First-principles data

compound	space group	case	method	remark	result
VPt2SSe5	P3m1	-	vdW-DF-cx	-	density of states within about 0.2 eV of the Fermi level 0.426 states/eV per atom; spin polarisation near the Fermi level 67.63 %; largest spin moment on one atom 1.502 μB
Li4OBr2	I4/mmm	+2% biaxial strain in the (110) plane, other dimensions held	r2SCAN-L	-	mean electron effective mass 0.46 electron masses
SiBr3At	Pmn21	-	r2SCAN+D3(BJ)	-	formation energy -0.95 eV per atom
PbCO3	Pmmn	at 8 GPa	DFT-LDA	doubtful	hole mass (harmonic mean over directions) 2.286 m_e
Lu-Ni-Al compound LuNiAl2	Cmcm	-	DFT (PBEsol)	-	volume 16.5 Å³ per atom
MgRb2Br2Cl2	I4/mmm	-	DFT (PBEsol)	-	static dielectric constant 7.0
CSi5	C222	+4.5% biaxial strain in the (010) plane, other dimensions held	GFN1-xTB (tight binding)	-	energy relative to the unstrained cell 51.28 meV/atom; mean in-plane stress, positive in tension 9.150 GPa
yttrium manganese zirconium sulfide Y2MnZrS6	R3	-0.8% biaxial strain in the (10-10) plane	PBEsol+DMFT	-	largest lasting moment of a d shell in the paramagnet 4.748 μB; largest instantaneous moment of a d shell 4.775 μB
CuSrTeF	P4/nmm	-	HSEsol	-	computed smallest direct gap 2.419 eV; hole mass (harmonic mean over directions) 0.468 m_e
Zr4NiGaN2	P-6m2	+1.5% biaxial strain in the (0001) plane	DFT (PBEsol)	-	density of states within about 0.2 eV of the Fermi level 0.688 states/eV per atom; energy relative to the unstrained cell 5.357 meV/atom; mean in-plane stress, positive in tension 3.616 GPa
CuSnGeO5	C2/c	-	HSE06 hybrid DFT	-	largest spin moment on one atom 0.736 μB
CdZrF6	P-31c	on the lattice of ZnZrF6	HSE06 hybrid DFT	-	computed smallest direct gap 8.108 eV
tungsten carbide WC2	R-3m	-	DFT (PBEsol)	-	elastic Debye temperature 446.5 K
lead germanide Pb2Ge3	R3m	-	LAK	-	density of states within about 0.2 eV of the Fermi level 0.116 states/eV per atom
TaW3SSe7	P3m1	-0.5% uniaxial strain along [11-20]	HSE06+D3(BJ)	-	density of states within about 0.4 eV of the Fermi level 0.144 states/eV per atom
GaInPSb	P2221	on the lattice of InAlPSb	optPBE-vdW	-	computed band gap 0.00 eV